Computed values

Formula; Space group; Case; Functional; Result; observed
Ni4 Pd1 Pt2; C2/m; FM ordering; r²SCAN; total magnetic moment per atom 0.6 Bohr magnetons per atom; -
Mo1 Ta1; Fd-3m; -; r²SCAN; average volume per atom 17 Å3/atom; -
O1-NiO2; P-3m1; +3.38% shear strain between [11-20] and [1-100]; r2SCAN+D3(BJ); "E(ε) − E(0) 5.138 meV/atom; shear stress σs 5.006 GPa"; -
Au1 Ba6 In1; I4/mmm; -; r²SCAN; formation enthalpy -0.3 eV per atom; -
montroydite (mercuric oxide); -; ε_[010] = -2.4%, uniaxial; rev-vdW-DF2; "strong-absorption edge at α = 10 × 10⁴ cm⁻¹ 2.425 eV; power reflection coefficient at 589 nm 24.14 %; index of refraction n for 589 nm light 2.907; extinction coefficient k at 589 nm 0.253; index of refraction n for 193 nm light 2.006; extinction coefficient k at 193 nm 1.252"; unstrained HgO (Pnma): refractive index 2.5 (293 K)
fcc cobalt; -; ε_[001] = -1%, uniaxial; PBEsol+SOC; total magnetic moment per atom 1.6 Bohr magnetons per atom; unstrained Co (fcc, Fm-3m): saturation moment per atom 1.7 μB (approximate value)
As2 Mg1 Sn2; Cmc2_1; -; GGA-PBEsol; distance from As to its farthest first-shell neighbor 3.089 Å; -
Cu1 In1 Pt1 Sc1; F-43m; -; DFT-LDA; average volume per atom 16 Å3/atom; -